Calculated properties

MgZnO2 in P-3m1, +1% uniaxial strain along [0001], other dimensions held by HSE06+BSE → n at 589 nm including e–h interaction 1.965
BaAl$_{2}$O$_{4}$ in No. 5, -2.4% [001] uniaxial strain by HSE06+BSE → n at 589 nm including e–h interaction 1.795 [measured: unstrained BaAl2O4 (P63): refractive index = 1.683 (at 589 nm)]